Computed values

dissociation of adsorbed CHOH into adsorbed CH and OH on Al/Cu-terminated η2-CuAl(001) (axis setting b < c < a) / rev-vdW-DF2 / C-O distance in the transition state (breaking bond) 2.06 Å / magnitude of the transition state's imaginary frequency (rigid slab) 308 cm-1 / net Bader charge on the adsorbate in the transition state -1.80 e / zero-point correction to the forward barrier -0.08 eV
*CH2CH(CH2)O → *CH2CHCH2 + *O over Ir(100) / rev-vdW-DF2 / C-O distance in the transition state (breaking bond) 2.12 Å / magnitude of the transition state's imaginary frequency (rigid slab) 323 cm-1 / net Bader charge on the adsorbate in the transition state -0.67 e / zero-point correction to the forward barrier -0.08 eV
reaction HCOOH* → HCO* + OH* on Ru(10-15) precovered with 1.8 (EtCp) per nm², A = 1.69 nm² / rev-vdW-DF2 / C-O distance in the transition state (breaking bond) 2.00 Å / magnitude of the transition state's imaginary frequency (rigid slab) 222 cm-1 / net Bader charge on the adsorbate in the transition state -0.77 e / zero-point correction to the forward barrier -0.06 eV